Calculated properties

## InGaZnO4 (amorphous, quench rate = 270 K/ps), Zn atom (bonded to 5 O; 2.84 Å from the defect) at interstitial H (charge -1; as H on metal; nearest metals Ga at 1.6 Å, Zn at 2.5 Å, Zn at 2.8 Å, Ga at 3.1 Å and Ga at 3.2 Å)
LAK on r2SCAN geometries results
remark: such values missed their lab check; a learned potential made the glass; usually not the lowest form at this charge
C_Q (e²qQ/h) of ⁶⁷Zn: -24.7 MHz

## α-cristobalite SiO2(101) with 4.9 single silanols per nm², Mg atom (in C6H18HfMgN3O; bonded to O and N, and to 2 O of the surface) of the adsorbed product of the step Mg-O-H* + Hf(NMe2)4 → Mg-O-Hf(NMe2)3* + HNMe2 (earlier: MgCp2 binds at O-H and loses Cp as CpH, then H2O replaces the grafted group's Cp with OH, releasing CpH), coverage 0.61 per nm²
r2SCAN on r2SCAN+rVV10 geometries results
remark: the product may have lower forms
ground-state QTAIM charge of Mg: 1.67 e
final-state partial charge on Mg from Bader analysis, including the charge of the core hole: 2.28 e
adsorbate's uptake of Bader electrons in response to core ionisation (overstates the charge transfer): 0.18